Calculated properties

fcc cobalt metal, yttrium at a substitutional site by PBEsol (remark: the same calculation in RPBE missed its lab check) => isotropic principal value of the elastic dipole (positive if it expands the crystal) 18.8 eV
c-boron monoarsenide, helium interstitial defect, ground-state configuration along the migration path by HSE06 (remark: not checked against measurements) => isotropic principal value of the elastic dipole (positive if it expands the crystal) (charge 0) 4.2 eV
zinc-blende gallium(III) antimonide in F-43m, scandium substituting for gallium, global-minimum configuration found for each charge state by DD-r²SCAN (remark: not checked against measurements) => isotropic principal value of the elastic dipole (positive if it expands the crystal) (charge 0) 5.3 eV
CaF2 in Fm-3m, interstitial K, in the lowest form on its migration path by r²SCAN (remark: not checked against measurements) => isotropic principal value of the elastic dipole (positive if it expands the crystal) (charge +1, Fermi level at the valence band top) 11.5 eV
α-elemental tantalum, hafnium at a substitutional site by PBEsol (remark: this method missed its lab check) => isotropic principal value of the elastic dipole (positive if it expands the crystal) 4.0 eV
zinc-blende ZnS, silver interstitial defect, ground-state configuration along the migration path by r²SCAN (remark: a rival form or path lies close; not checked against measurements) => isotropic principal value of the elastic dipole (positive if it expands the crystal) (charge +1, Fermi level at the valence band top) 9.8 eV
BN (boron nitride) in F-43m, titanium substituting for boron, global-minimum configuration found for each charge state by HSE06 (remark: not checked against measurements) => isotropic principal value of the elastic dipole (positive if it expands the crystal) (charge -1, Fermi level at the valence band top) 33.5 eV
cubic aluminium arsenide, magnesium interstitial defect, ground-state configuration along the migration path by PBEsol (remark: not checked against measurements) => isotropic principal value of the elastic dipole (positive if it expands the crystal) (charge +2, Fermi level at the valence band top) 7.5 eV
diamond-cubic Ge in Fd-3m, Cd on Ge's site, in its lowest form at each charge by DD-r²SCAN => isotropic principal value of the elastic dipole (positive if it expands the crystal) (charge -2, Fermi level at the valence band top) 5.8 eV
zinc-blende GaAs in F-43m, Be on Ga's site next to S on As's site, in its lowest form at each charge by HSE06 => isotropic principal value of the elastic dipole (positive if it expands the crystal) (charge 0) -7.7 eV
ZnTe in F-43m, Ti on Zn's site, in its lowest form at each charge by r²SCAN (remark: not checked against measurements) => isotropic principal value of the elastic dipole (positive if it expands the crystal) (charge 0) 3.3 eV
zinc-blende ZnSe in F-43m, manganese substituting for zinc, global-minimum configuration found for each charge state by r²SCAN (remark: not checked against measurements) => isotropic principal value of the elastic dipole (positive if it expands the crystal) (charge 0) 2.0 eV